{"formula": "the Si adatom on Si-terminated B20 RhSi(111)", "case": "ideal cut, lowest-energy termination", "xc": "PBEsol + transition-state theory with r²SCAN vibrations", "remark": "the same calculation in r2SCAN missed its lab check on pure metals' adatoms; this ideal face wouldn't be stable in equilibrium", "log10 of the defect's own diffusion coefficient in cm²/s at 300 °C": -10.3, "log10 of the surface mass-transport diffusivity δD in cm³/s at 100 °C (stoichiometric crystal)": -34.3, "log10 of the surface mass-transport diffusivity δD in cm³/s at 300 °C (stoichiometric crystal)": -25.6, "log10 of the surface mass-transport diffusivity δD in cm³/s at 400 °C (stoichiometric crystal)": -23.2}
{"formula": "Al surface vacancy on CsCl-structured NiAl(211) with mixed Al–Ni termination", "case": "bulk-terminated surface", "xc": "PBEsol + transition-state theory with r²SCAN vibrations", "remark": "the same calculation in r2SCAN missed its lab check on pure metals' adatoms; a lower path may exist", "log10 of the defect's own diffusion coefficient in cm²/s at 300 °C (across [01-1])": -16.9, "log10 of the surface mass-transport diffusivity δD in cm³/s at 100 °C (across [01-1], stoichiometric crystal)": -43.2, "log10 of the surface mass-transport diffusivity δD in cm³/s at 300 °C (across [01-1], stoichiometric crystal)": -31.3, "log10 of the surface mass-transport diffusivity δD in cm³/s at 400 °C (across [01-1], stoichiometric crystal)": -28.0}
{"formula": "tetragonal CuAl2", "sg": "I4/mcm", "case": "missing Cu atom", "xc": "r²SCAN + transition-state theory with r²SCAN vibrations", "remark": "this method missed its lab check on diffusion in compounds", "log10 of the defect's own diffusion coefficient in cm²/s at 300 °C (in the basal plane)": -13.5}
{"formula": "hexagonal TaSi2", "sg": "P6222", "case": "missing Si atom", "xc": "RPBE + transition-state theory with r²SCAN vibrations", "remark": "the same calculation in r2SCAN missed its lab check on diffusion in compounds", "log10 of the defect's own diffusion coefficient in cm²/s at 300 °C (along c)": -9.2}
{"formula": "the Al adatom on Al/Ni-terminated D513 Ni2Al3(11-20)", "case": "ideal cut", "xc": "PBEsol + transition-state theory with r²SCAN vibrations", "remark": "the same calculation in r2SCAN missed its lab check on pure metals' adatoms; its lowest form is Al on Ni's site plus Ni adatom; this ideal face wouldn't be stable in equilibrium", "log10 of the defect's own diffusion coefficient in cm²/s at 300 °C (along [001])": -6.4}
{"formula": "orthorhombic ZrAl", "sg": "Cmcm", "case": "Al_Zr–V_Zr defect complex", "xc": "r²SCAN + transition-state theory with r²SCAN vibrations", "remark": "this method missed its lab check on diffusion in compounds; its lowest form is Al vacancy plus 2 × Al on Zr's site; uses lower magnetic states in which it wasn't relaxed", "log10 of the defect's own diffusion coefficient in cm²/s at 300 °C (along a)": -18.4}
{"formula": "the Si adatom on Lu/Si-terminated CrB-type LuSi(001)", "case": "ideal cut", "xc": "PBEsol + transition-state theory with r²SCAN vibrations", "remark": "the same calculation in r2SCAN missed its lab check on pure metals' adatoms; this ideal face wouldn't be stable in equilibrium", "log10 of the defect's own diffusion coefficient in cm²/s at 300 °C (across [100])": -18.6}
{"formula": "Hf surface vacancy on CuAl2-structured Hf2Si(101) with mixed Hf–Si termination", "case": "bulk-truncated surface, most stable termination", "xc": "RPBE + transition-state theory with r²SCAN vibrations", "remark": "the same calculation in r2SCAN missed its lab check on pure metals' adatoms; this ideal face wouldn't be stable in equilibrium; the path runs obliquely to this direction", "log10 of the defect's own diffusion coefficient in cm²/s at 300 °C (across [-1-11])": -22.2, "log10 of the surface mass-transport diffusivity δD in cm³/s at 100 °C (across [-1-11], stoichiometric crystal)": -48.7, "log10 of the surface mass-transport diffusivity δD in cm³/s at 300 °C (across [-1-11], stoichiometric crystal)": -35.0, "log10 of the surface mass-transport diffusivity δD in cm³/s at 400 °C (across [-1-11], stoichiometric crystal)": -31.2}